Computed values

At the LDA level, TiO2 in the rutile structure ((111) layer biaxially strained by +2%, C2/c space group) (remark: not checked against measurements; functionals give different space groups) shows a strain energy relative to the unstrained cell of 30.4 meV per formula unit and an average in-plane stress (tensile positive) of 7.4 GPa.